Computed values

a (11-20)-oriented GaAl2P2As surface (space group #156) (t_film = 3.9 Å) was studied in GGA-PBE, where its E_vac − E_CBM equals 3.71 eV.
Y2CN3Br (space group #65) was studied in GGA-PBE, where its unit-cell parameter a equals 9.269 Å, its b equals 13.17 Å and its c-axis lattice parameter equals 3.747 Å.
Zr3HfSe7S (space group #5) was studied in LDA, where its mixing enthalpy with respect to C222 HfZr3S8 and C222 HfZr3Se8 equals -1.345 meV per atom.
An ultrathin sheet of Ga2AlIn3S3Se3 was studied in PET-MAD-S 1.6 (machine-learned potential), where its mean in-plane stiffness (2D Young's modulus) equals 64.35 N/m.
A sheet of As4S3Se3 (space group Cm) (1 layer) was studied in PBEsol+D3(BJ), where its E_vac − E_CBM equals 4.48 eV.
Within HSEsol, a (11-20)-oriented AlGaInAs3 surface (space group #156) (t_film = 6.2 Å) is found to have a calculated Eg^dir of 1.164 eV.
Within GGA-PBE, a (010)-oriented WTa5C6 surface (space group #65) (t_film = 6.7 Å) is found to have a work function φ of 3.52 eV.
Sn substituting for Al in ordered Ga0.5Al0.5As (space group #115) (+2% (001) epitaxial strain, dopant fraction 1/8) was studied in r²SCAN, where its calculated largest spacing between adjacent energy levels near the Fermi level equals 0.901 eV and its calculated electronic gap between occupied and empty levels equals 0.000 eV.
The (100) surface of Al3As2Sb (space group I-4m2) (8.3 Å film) was studied in GGA-PBEsol, where its E_vac − E_CBM equals 4.14 eV.
Within GGA-PBEsol, a (010)-oriented PdHfSi surface (space group #62) (t_film = 3.9 Å) is found to have a surface energy of 2.22 J m-2.
Within GGA-PBEsol, a neutral Mo vacancy (site 1 of 2) in WMo3N4 (space group P-3m1) (32-atom cell) (remark: doubtful: the average over energy may be far from the value at the Fermi level itself, and can even change the other way) is found to have an electronic density of states near the Fermi level (within about 0.4 eV) of 0.390 states/eV per atom.
Sb substituting for Sn in Sn3MoS8 (space group #166) (substituted fraction x = 1/6) was studied in r²SCAN, where its electronic density of states near the Fermi level (within about 0.4 eV) equals 0.393 states/eV per atom.
Within GGA-PBEsol, a neutral missing C atom (site 5 of 6) in ordered Sn0.5Si0.5C (space group #156) (36-site supercell, all Δμ = 0 relative to the elemental phases) is found to have an E_f of 2.57 eV.
Within GGA-PBEsol, a (11-20)-oriented NbZr2HfN4 surface (space group #187) (t_film = 6.2 Å) is found to have a calculated band-gap energy of 0.00 eV.
a (100)-oriented AlGa2NP2 surface (space group #44) (t_film = 5.4 Å) was studied in GGA-PBE, where its valence band maximum below the vacuum level equals 4.98 eV.
The (010) surface of SrSiN2 (space group P21/c) (7.3 Å film) was studied in GGA-PBEsol, where its E_vac − E_CBM equals 1.73 eV.
Within PW91, a neutral missing Sb atom in AlInAsSb (space group #160) (biaxially strained by -1.2% in the (0001) plane (ordered-cell indices), supercell of 28 atoms) (remark: doubtful: the moment doesn't fit the electron count, so bands are partly filled on this k-mesh) is found to have a total spin magnetic moment of the cell of 0.556 μ_B and a largest local spin magnetic moment μ_spin of 0.037 μ_B.
Within PW91, MoTiC2 (space group #166) is found to have an electronic density of states near the Fermi level (within about 0.2 eV) of 0.342 states/eV per atom and a ⟨vF⟩ of 5.111 10⁵ m/s.
Within GGA-PBEsol, a neutral missing Zn atom in Zn2CuNi (space group #47) (32-atom host supercell) is found to have an electronic density of states near the Fermi level (within about 0.4 eV) of 0.385 states/eV per atom.
B substituting for N (site 2 of 2) in HfWN (space group P31m) (1 in 9) was studied in LDA, where its unit-cell parameter a equals 5.273 Å, its c-axis lattice parameter equals 4.925 Å, its avg. dopant–NN distance (6 neighbors) equals 2.180 Å and its volume change per atom equals 1.143 %.
a (100)-oriented Zn6SeTe5 surface (space group #5) (t_film = 12.7 Å) was studied in r²SCAN, where its E_vac − E_CBM equals 3.34 eV.
Within GGA-PBE, Co substituting for Mn in Hf2Mn (space group Fd-3m) (1 in 8) (remark: doubtful: it includes the strain energy of another functional's geometry) is found to have a substitutional energy of -0.57 eV.
a (11-20)-oriented In2CO surface (space group #160) (t_film = 3.7 Å) was studied in GGA-PBE, where its surface energy equals 0.74 J m-2.
Within GGA-PBEsol, a (010)-oriented ordered Hf0.5Zr0.5Si surface (space group #26) (t_film = 15.7 Å) is found to have an electronic density of states near the Fermi level (within about 0.2 eV) of 0.570 states/eV per atom.